First-principles data

Task: estimate the PBE result for PbSiSb₂ in #160.
Answer: electronic density of states near the Fermi level (within about 0.2 eV) 0.401 states/eV per atom and average v_F 6.666 10⁵ m/s

Task: estimate the PBEsol result for InLiO in #123 (pressurized to 7.5 GPa).
Answer: atomic volume 12.2 A^3/atom

Task: estimate the PBE result for CsNaNiF6 in F-43m.
Answer: atomic volume 18.2 A^3/atom

Q: What does GFN1-xTB (tight binding) give for Ge₃Si₅ in #35 (pressurized to 6 GPa)?
A: The theoretical direct band gap is 0.154 eV.

Q: What does PBE give for Tb₄Co₃Ga₁₆ in #123?
A: The atomic volume is 17.7 A^3/atom.

Task: estimate the PBEsol result for PtNi in #59.
Answer: atomic volume 12.9 A^3/atom

Q: What does PBE give for CaNi2Ge2 in I4/mmm (remark: doubtful: it includes the strain energy of another functional's geometry)?
A: The formation energy is -0.51 eV/atom.

Q: What does PET-MAD-S 1.6 (machine-learned potential) give for 3C-SiC in F-43m (+2% uniaxial strain along [110])?
A: The strain-induced change in total energy is 5.414 meV/atom and the uniaxial stress σ (positive in tension) is 8.187 GPa.

Q: What does PET-MAD-S 1.6 (machine-learned potential) give for SnSi7 in I-42m (on the lattice of GeSi7)?
A: The compression modulus is 103 GPa.

Q: What does MACE-MPA-0+D3(BJ) (machine-learned potential) give for BaSr₂Zr₃O₉ in #123 (remark: without LO-TO splitting)?
A: The highest Γ-point phonon frequency is 812 1/cm.

Q: What does GFN1-xTB (tight binding) give for HfSi₃C₄ in #115?
A: The softest optical mode frequency at q = 0 (negative if unstable) is 96.26 1/cm.

Q: What does PBE give for RuFeNiAl in F-43m (+0.8% uniaxial strain along [111])?
A: The lattice parameter a is 5.889 angstrom, the density ρ is 7.889 g/cm^3, the mean nearest-neighbour (NN) spacing is 2.544 angstrom, the minimum first-shell coordination distance d_min of Al is 2.543 angstrom, the longest Al–neighbour distance in the first coordination sphere is 2.571 angstrom and the average strain perpendicular to the loading direction is -0.188 %.

Task: estimate the PBE result for a freestanding sheet of LaScGeI₂ (lattice fixed to that of LaYGeI₂).
Answer: electron band mass 0.35 m₀

Q: What does PBE give for Ti3CoPd2Ge3 in Amm2 (+2% uniaxial strain along [001], other dimensions held)?
A: The electronic density of states near the Fermi level (within about 0.2 eV) is 0.790 states/eV per atom, the strain-induced change in total energy is 4.149 meV/atom and the uniaxial stress σ (positive in tension) is 4.291 GPa.

Q: What does PW91 give for Hg₂BiCl in #160?
A: The electronic density of states near the Fermi level (within about 0.2 eV) is 0.202 states/eV per atom.

Q: What does LDA give for CdO in Fm-3m (remark: doubtful)?
A: The electronic density of states near the Fermi level (within about 0.2 eV) is 0.045 states/eV per atom.